Q: What does r2SCAN give for trigonal Cs2Rb4CaV2O8Te (space group P-3m1)?
A: The energy of formation is -2.36 eV per atom.

Task: estimate the r2SCAN+rVV10 result for tetragonal CrGeO5 (space group P4/n).
Answer: energy of formation -1.59 eV per atom

Q: What does r2SCAN give for trigonal K2Mg3Mo6O16 (space group P-3m1)?
A: The energy of formation is -2.31 eV per atom.

Task: estimate the r2SCAN result for rhombohedral MnPd6Pb (space group R-3m).
Answer: energy of formation -0.32 eV per atom

Task: estimate the r2SCAN result for Sr3Ca3Sc2Ir2O12 (space group R32).
Answer: energy of formation -2.79 eV per atom

Task: estimate the r2SCAN+rVV10 result for monoclinic HfV2MoO10 (space group Pc).
Answer: energy of formation -2.66 eV per atom

Q: What does r2SCAN+rVV10 give for monoclinic Pb4BiMn5Te10 (space group C2/m)?
A: The energy of formation is -0.42 eV per atom.

Task: estimate the r2SCAN result for trigonal ReAu5Bi3Sb3As6 (space group P-3).
Answer: energy of formation 0.07 eV per atom